According to hybrid DFT (HSE06), a (110)-oriented surface of L21 Pd2SnTi (4.5 Å thin film) has a calculated band gap of 0.0 eV.

At the DFT-PBEsol level, PdSr (C2/m) shows a calculated band gap of 0.0 eV.

At the HSE06+D3 level, an ultrathin sheet of BiCuSeTe (R-3m) (thickness of 2 layers) shows a calculated band gap of 1.0 eV.

At the HISS level, a (110)-oriented surface of BaCa8Sr4 (C2/m) (15.5 Å thin film) shows a calculated band gap of 0.0 eV.

According to DFT (r2SCAN), BaCaPb (Pnma) has a calculated band gap of 0.5 eV.

At the DFT (r2SCAN) level, AuPd3Sn (C2/c) shows a calculated band gap of 0.0 eV.

According to hybrid DFT (HSE06), a (010)-oriented surface of Nb2O8RuW (Cmmm) (3.4 Å thin film) (remark: doubtful: a missing or small moment may come from starting with too little spin, or none) has a calculated band gap of 0.9 eV.

According to r2SCAN+D3(BJ)-ATM, the (100) surface of Ca2ZrO4 (Pbam) (5.7 Å film) has a calculated band gap of 2.4 eV.

According to DFT-PBEsol, a thin (001)-oriented layer of AlNi4 (~7 Å thick) has a calculated band gap of 0.0 eV.

According to HSE03, BNi2Pd (Cmcm) has a calculated band gap of 0.0 eV.

According to DFT (r2SCAN), a (100)-oriented surface of F2Ra2Te (I4/mmm) (8.9 Å thin film) has a calculated band gap of 0.8 eV.

According to HISS, Cr2STe5Ti (Cm) has a calculated band gap of 0.0 eV.